Calculated properties

Calculations on Sr2SnTe3 [C2/m, No. 12] with HISS yield a calculated energy gap of 2.05 eV.
Calculations on Ba2CdO3 [C2/c] with DFT (r2SCAN) yield a mass per unit volume of 6.270 g cm⁻³, an avg. NN distance rNN of 2.311 Å, a cell parameter a of 6.127 Å, a b lattice parameter of 11.78 Å, a lattice constant c of 12.80 Å and a conventional-cell β of 94.17 deg.
Calculations on Rh5Co [P4/mmm, No. 123] (1.5 GPa) with PBEsol+DMFT yield a largest long-lived d-shell local moment in the paramagnetic state of 0.892 μ_B, an instantaneous d-shell moment (maximum over sites) of 1.719 μ_B and an effective mass enhancement of 1.610.
Calculations on SnGeIn2S5 [R3m, No. 160] with r2SCAN+rVV10 yield an E_form of -0.60 eV per atom.